Computed values

formula & case & method & remark & result \\
\hline
a-HfO2 slab with 6.7 surface OH per nm² & reaction O-H* + Ru(EtCp)2 → O-Ru(EtCp)* + EtCpH (Ru(EtCp)2 = bis(ethylcyclopentadienyl)ruthenium) at a full inhibitor layer of 3-hexyne (bound by hexyne + H* → C6H11*; 2.5 per nm²), less one molecule per cell,, 1.19 nm² cell, gas at 10 Pa & transition-state theory on HSE06-D3(BJ)//r2SCAN+rVV10 & not checked against measurements; crowded by its periodic images; from a constrained structure, not a true saddle; one patch of a glass that a learned potential made; with estimated vibrations & Arrhenius activation energy of the reaction from the adsorbed state (250 °C) 2.64 eV; log10 of the rate constant of the reaction from the adsorbed state in s⁻¹ (250 °C) -12.9 \\
a-Al2O3 slab with 7.2 surface OH per nm² & reaction [C6H5N]H* + MoCp2H2 → [C6H5N]MoH(C5H5)2* + H2 (MoCp2H2 = bis(cyclopentadienyl)dihydridomolybdenum) at a full inhibitor layer of aniline (bound by aniline + OH* → C6H6N* + H2O; 4.5 per nm²), 1.11 nm² cell, gas at 10 Pa & transition-state theory on rev-vdW-DF2//r2SCAN+rVV10 & not checked against measurements; from a constrained structure, not a true saddle; one patch of a glass that a learned potential made; the slab has a lower form; with estimated vibrations & Arrhenius activation energy of the reaction from the adsorbed state (250 °C) 6.30 eV; log10 of the rate constant of the reaction from the adsorbed state in s⁻¹ (250 °C) -48.4; log10 of the reaction probability per collision (250 °C) -62.4 \\
amorphous SiO2 with 4.1 OH per nm² & reaction O-H* + MoOF4 → O-MoOF3* + HF at a full inhibitor layer of (dimethylamino)trimethylsilane (bound by SiMe3(NMe2) + H* → SiC3H9* + C2H7N; 2.8 per nm²), less one molecule per cell,, 1.45 nm² cell, gas at 10 Pa & transition-state theory on optB88-vdW//r2SCAN+rVV10 & not checked against measurements; one patch of a glass that a learned potential made; the slab has a lower form; with estimated vibrations & Arrhenius activation energy of the reaction from the adsorbed state (400 °C) 0.98 eV; log10 of the rate constant of the reaction from the adsorbed state in s⁻¹ (400 °C) 5.9; log10 of the reverse rate constant in s⁻¹ (400 °C) 8.4; Arrhenius activation energy of desorption of the gaseous product (400 °C) 0.60 eV; log10 of the rate constant of desorption of the gaseous product in s⁻¹ (400 °C) 10.7; log10 of the reaction probability per collision (400 °C) -5.3 \\
bare (0001) face of ruthenium & reaction Ti(NMe2)4 → C8H23N4Ti* + H* (by C-H scission; Ti(NMe2)4 = tetrakis(dimethylamido)titanium) at a full inhibitor layer of aniline (bound by aniline → C6H6N* + ½ H2; 1.9 per nm²), 1.57 nm² cell, gas at 10 Pa & transition-state theory on rev-vdW-DF2//r2SCAN+rVV10 & not checked against measurements; with estimated vibrations & Arrhenius activation energy of the reaction from the adsorbed state (250 °C) 0.52 eV; log10 of the rate constant of the reaction from the adsorbed state in s⁻¹ (250 °C) 3.1; log10 of the reverse rate constant in s⁻¹ (250 °C) 6.3; log10 of the reaction probability per collision (250 °C) -9.0 \\
β-Si3N4(0001) with 6.0 OH/nm² and 6.0 NH/nm² & reaction C4H12NSi* + H2O → C4H13NOSi + H* at a full inhibitor layer of bis(dimethylamino)dimethylsilane (bound by SiMe2(NMe2)2 + H* → SiC4H12N* + C2H7N; 2.0 per nm²), 1.50 nm² cell, gas at 10 Pa & transition-state theory on ωB97M-V//r2SCAN+rVV10 & r2SCAN+rVV10 missed its lab check on layers' densities and losses; the slab has a lower form & Arrhenius activation energy of the reaction from the adsorbed state (250 °C) 1.43 eV; log10 of the rate constant of the reaction from the adsorbed state in s⁻¹ (250 °C) -2.0; log10 of the reverse rate constant in s⁻¹ (250 °C) -2.6; Arrhenius activation energy of desorption of the gaseous product (250 °C) 0.93 eV; log10 of the rate constant of desorption of the gaseous product in s⁻¹ (250 °C) 9.0; log10 of the reaction probability per collision (250 °C) -16.9 \\
bare (110) face of tungsten & reaction HfCp(NMe2)3 → C11H22HfN3* + H* (by C-H scission; HfCp(NMe2)3 = (cyclopentadienyl)tris(dimethylamido)hafnium) at a full inhibitor layer of ethanethiol (bound by EtSH → C2H5S* + ½ H2; 6.1 per nm²), 1.48 nm² cell, gas at 10 Pa & transition-state theory on optB88-vdW//r2SCAN+rVV10 & not checked against measurements; an unconfirmed saddle; with estimated vibrations & Arrhenius activation energy of the reaction from the adsorbed state (250 °C) 2.74 eV; log10 of the rate constant of the reaction from the adsorbed state in s⁻¹ (250 °C) -18.2; log10 of the reaction probability per collision (250 °C) -32.8 \\
TiN(111) surface with a full O monolayer at bulk-continuation N sites, one in three O present as O-H & reaction O-H* + TiCl4 → O-TiCl3* + HCl, 0.93 nm² cell, gas at 10 Pa & transition-state theory on rev-vdW-DF2//r2SCAN+rVV10 & this method missed its lab check on sticking probabilities; a structure isn't fully relaxed & Arrhenius activation energy of the reaction from the adsorbed state (250 °C) 0.47 eV; log10 of the rate constant of the reaction from the adsorbed state in s⁻¹ (250 °C) 9.3; log10 of the reverse rate constant in s⁻¹ (250 °C) 9.4; log10 of the reaction probability per collision (250 °C) -1.8 \\
bare Cu(111) & reaction [C2H3O2]* + HfCp2Cl2 → Cl* + [C2H3O2]Hf(C5H5)2Cl* (HfCp2Cl2 = dichlorobis(cyclopentadienyl)hafnium) at a full inhibitor layer of acetic acid (bound by AcOH → C2H3O2* + ½ H2; 6.7 per nm²), 1.48 nm² cell, gas at 10 Pa & transition-state theory on optB88-vdW//r2SCAN+rVV10 & not checked against measurements; a higher saddle may lie on the way; a surface atom is drawn up, over an unknown barrier; an unconfirmed saddle; with estimated vibrations & Arrhenius activation energy of the reaction from the adsorbed state (250 °C) 0.96 eV; log10 of the rate constant of the reaction from the adsorbed state in s⁻¹ (250 °C) 3.4; log10 of the reverse rate constant in s⁻¹ (250 °C) 11.3; log10 of the forward rate per site in s⁻¹, ignoring the reverse reaction (250 °C) -5.9 \\